Simulation summary

Q: What does PBEsol give for a two-dimensional (2D) nanosheet of GeS?
A: The electron effective mass m* is 0.17 m0.